[DD-PBE0 on HSE06 geometries] 4H-SiC, F-B pair (F_C–B_Si), 4H polytype, charge +1, spin 1/2, on the hexagonal site of Si and the quasi-cubic site of C, about C1 symmetry, nucleus: Si with 4 C at 1.88 to 1.89 Å, 2.9 Å from the atom with the most spin (remark: this charge is never the stable one; rough, as it's sensitive to the k-mesh; the isotropic part lacks core polarization): isotropic hyperfine constant a(²⁹Si) = -49.8 MHz, ²⁹Si dipolar hyperfine coupling T (A∥ = a_iso + 2T) = -2.04 MHz
[DD-PBE0 on HSE06 geometries] c-Si, Te-B pair (Te_Si–B_Si), charge 0, spin 1/2, about Cs symmetry, nucleus: Si with 3 Si at 2.34 Å and 1 Te at 2.64 Å, 4.21 Å from the atom with the most spin (remark: the cell is far too small for this state; sensitive to the k-mesh; the isotropic part lacks core polarization): isotropic hyperfine constant a(²⁹Si) = -4.64 MHz, ²⁹Si dipolar hyperfine coupling T (A∥ = a_iso + 2T) = -6.82 MHz